{"formula": "Sb4Po4SeS", "sg": "P2/m", "xc": "r2SCAN+D4", "V/N [Å^3/atom]": 31.8}
{"formula": "Bi7Rh7V6", "sg": "No. 1", "xc": "r2SCAN+rVV10", "V/N [Å^3/atom]": 20.2}
{"formula": "WBa2PN5", "sg": "No. 160", "xc": "r2SCAN", "V/N [Å^3/atom]": 17.4}
{"formula": "ZrPt2Se4", "sg": "No. 194", "xc": "r2SCAN+rVV10", "V/N [Å^3/atom]": 24.3}
{"formula": "HfCoYN3", "sg": "No. 12", "xc": "r2SCAN", "V/N [Å^3/atom]": 11.4}
{"formula": "NiLa3O4", "sg": "No. 164", "xc": "r2SCAN", "V/N [Å^3/atom]": 16.6}
{"formula": "RuCa2SrH8", "sg": "No. 164", "xc": "r2SCAN", "V/N [Å^3/atom]": 12.2}
{"formula": "InFeSe3", "sg": "No. 156", "xc": "r2SCAN+rVV10", "V/N [Å^3/atom]": 24.8}
{"formula": "CuNbO4", "sg": "P2/c", "xc": "r2SCAN", "V/N [Å^3/atom]": 10.5}
{"formula": "TiSiOF6", "sg": "Cc", "xc": "r2SCAN+rVV10", "V/N [Å^3/atom]": 13.0}
{"formula": "Al14Au9Sm2", "sg": "No. 139", "xc": "r2SCAN", "V/N [Å^3/atom]": 18.8}
{"formula": "OsTaC", "sg": "No. 129", "xc": "r2SCAN", "V/N [Å^3/atom]": 12.2}
{"formula": "Ga2PtCoO6", "sg": "No. 162", "xc": "r2SCAN+U", "V/N [Å^3/atom]": 10.6}
{"formula": "Sr2ZnCoO4", "sg": "Pmc21", "xc": "HSE06", "V/N [Å^3/atom]": 13.8}
{"formula": "InCr2Si", "sg": "No. 2", "xc": "r2SCAN", "V/N [Å^3/atom]": 16.1}
{"formula": "Pt9Si", "sg": "No. 129", "xc": "r2SCAN", "V/N [Å^3/atom]": 15.3}